HSE06 gives S on the P site in BaP4Te2 (Pnma) (4c lattice site at (0.1, 0.25, 0.67) in reduced coordinates) a transition level (1+/1−) above E_v of 1.02 eV and a transition level (1+/1−) below E_c of 0.69 eV.

HSE06 gives a vacant O site in paraelectric BaAl2O4 (2c position, (x, y, z) = (1/3, 2/3, 0.25)) (remark: further charges may be stable; The perfect crystal gains by a distortion that a defect or a carrier set off in another calculation, so it is probably unstable at 0 K, and these numbers are for the undistorted form) a double donor level (2+/1+) above E_v of 2.77 eV, a double donor level (2+/1+) below E_c of 2.83 eV, a donor level (1+/0) above E_v of 3.17 eV and a donor level (1+/0) below E_c of 2.44 eV.

HSE06 gives C on O's site in Li5TaO5 (C2/m) (site 2d at 0 0.5 0.5) (remark: further charges may be stable) a transition level (4+/2+) above E_v of 2.38 eV, a transition level (4+/2+) below E_c of 2.99 eV, a double donor level (2+/1+) above E_v of 2.54 eV, a double donor level (2+/1+) below E_c of 2.83 eV, a transition level (1+/1−) above E_v of 3.08 eV and a transition level (1+/1−) below E_c of 2.29 eV.

HSE06 predicts that Al on Ge's site in Mg2GeO4 (Pnma) (remark: further charges may be stable) has an acceptor level (0/1−) above E_v of 1.24 eV and an acceptor level (0/1−) below E_c of 4.24 eV.

DD-RSH-CAM predicts that a vacant O site in BaLu2O4 (Pnma) (4c lattice site at (0.07, 0.25, 0.57) in reduced coordinates) (remark: further charges may be stable) has a double donor level (2+/1+) above E_v of 3.81 eV, a double donor level (2+/1+) below E_c of 2.25 eV, a donor level (1+/0) above E_v of 4.94 eV and a donor level (1+/0) below E_c of 1.11 eV.

DD-RSH-CAM predicts that N on the S site in Rb6InP3S14 (C2/c) (8f site at (0.13, 0.39, 0.24)) has a donor level (1+/0) above E_v of 0.97 eV, a donor level (1+/0) below E_c of 3.24 eV, an acceptor level (0/1−) above E_v of 2.31 eV and an acceptor level (0/1−) below E_c of 1.90 eV.

HSE06 gives Mg on the Al site in θ-Al2O3 (C2/m) (site multiplicity 4, Wyckoff letter i, coordinates 0.34, 0, 0.18) (remark: further charges may be stable) an acceptor level (0/1−) above E_v of 0.60 eV and an acceptor level (0/1−) below E_c of 5.98 eV. When Al2O3 (phase not stated) is measured, the defect level above the valence band is 0.7 eV (for Mg, acceptor on Al site, hole release energy) and the defect level above the valence band is 0.7 eV (for Mg, acceptor, Al site, hole emission energy, thermal annealing kinetics).

DD-RSH-CAM gives F on the S site in Cu2CdGeSeS3 (Cm) (Wyckoff position 2a (0.89, 0, 0.75)) a transition level (1+/1−) above E_v of 1.38 eV and a transition level (1+/1−) below E_c of 0.49 eV.

r2SCAN with HSE06 band edges predicts that interstitial O in Au2O3 (Fdd2) has a donor level (1+/0) above E_v of 0.37 eV and a donor level (1+/0) below E_c of 2.14 eV.

HSE06 gives a native S interstitial in Zn4Se3S (P-43m) a donor level (1+/0) above E_v of 0.64 eV and a donor level (1+/0) below E_c of 1.94 eV.

r2SCAN with HSE06 band edges predicts that Si on the N site in SrMoN3 (P1) (Wyckoff position 1a (0.65, 0.38, 0.68)) has a triple donor level (3+/2+) above E_v of 0.77 eV and a triple donor level (3+/2+) below E_c of 0.66 eV.

r2SCAN with HSE06 band edges gives a vacant S site in Cu2ZnIn2S5 (Cm) (Wyckoff position 2a (0.5, 0, 0.77)) (remark: further charges may be stable) a transition level (2+/0) above E_v of 0.09 eV and a transition level (2+/0) below E_c of 1.06 eV.

HSE06 predicts that Mg at an interstitial site in α-GeTe (R3m) (remark: further charges may be stable) has a double donor level (2+/1+) above E_v of 0.73 eV, a double donor level (2+/1+) below E_c of 0.00 eV, a donor level (1+/0) above E_v of 0.73 eV and a donor level (1+/0) below E_c of 0.00 eV.

r2SCAN with HSE06 band edges predicts that a native Cs interstitial in Cs3LiTi7O16 (P1) (remark: further charges may be stable) has a donor level (1+/0) above E_v of 3.82 eV and a donor level (1+/0) below E_c of 0.74 eV.

HSE06 gives Rb on Tm's site in RbTmO2 (R-3m) (remark: further charges may be stable; 4f levels left out) a double acceptor level (1−/2−) above E_v of 1.23 eV and a double acceptor level (1−/2−) below E_c of 3.93 eV.

HSE06 gives O on As's site in Sr3Si2As4 (C2/c) (site 8f at 0.24 0.43 0.25) a donor level (1+/0) above E_v of 1.47 eV and a donor level (1+/0) below E_c of 0.03 eV.

r²SCAN predicts that B on Al's site next to Y on Al's site in wurtzite AlN (P63mc) has a donor level (1+/0) above E_v of 0.38 eV and an acceptor level (0/1−) above E_v of 4.86 eV.

r2SCAN+rVV10 with HSE06 band edges predicts that interstitial Se in Mg2CdSe3 (Cc) has a double donor level (2+/1+) above E_v of 0.62 eV, a double donor level (2+/1+) below E_c of 2.26 eV, a donor level (1+/0) above E_v of 0.64 eV, a donor level (1+/0) below E_c of 2.25 eV, an acceptor level (0/1−) above E_v of 2.74 eV and an acceptor level (0/1−) below E_c of 0.15 eV.

HSE06 gives Br on the S site in Ba2P2S6 (P21/c) (4e (0.31, 0.53, 0.25)) (remark: further charges may be stable) a transition level (1+/1−) above E_v of 2.16 eV and a transition level (1+/1−) below E_c of 2.14 eV.

r2SCAN with HSE06 band edges predicts that N on O's site in BaAl2(P2O7)2 (P-1) (site 2i at 0.32 0.37 0.24) has a double donor level (2+/1+) above E_v of 0.52 eV, a double donor level (2+/1+) below E_c of 6.96 eV, a donor level (1+/0) above E_v of 0.89 eV, a donor level (1+/0) below E_c of 6.59 eV, an acceptor level (0/1−) above E_v of 3.23 eV and an acceptor level (0/1−) below E_c of 4.25 eV.

r2SCAN with HSE06 band edges gives C on the As site in Al8SbAs7 (F-43m) (24g (0.5, 0.25, 0.25)) an acceptor level (0/1−) above E_v of 0.08 eV and an acceptor level (0/1−) below E_c of 1.57 eV.

HSE06 gives the complex formed by Ca on the Hf site and Ta on the Hf site in monoclinic HfO2 (remark: the host may rearrange around Ca_Hf–Ta_Hf(+1)) a transition level (1+/1−) above E_v of 0.97 eV and a transition level (1+/1−) below E_c of 4.71 eV.

HSE06 predicts that antisite Te on the Cd sublattice in Cd4Te3S (Pmn21) (Wyckoff position 2a (0, 0.83, 0.46)) (remark: further charges may be stable) has a double donor level (2+/1+) above E_v of 0.21 eV, a double donor level (2+/1+) below E_c of 1.43 eV, a donor level (1+/0) above E_v of 0.58 eV, a donor level (1+/0) below E_c of 1.06 eV, a transition level (0/2−) above E_v of 1.54 eV and a transition level (0/2−) below E_c of 0.10 eV.

r²SCAN predicts that Hf on Zr's site next to interstitial F in monoclinic ZrO2 (P21/c) (remark: Hf_Zr–F_i can rearrange into a lower defect) has an acceptor level (0/1−) above E_v of 0.58 eV.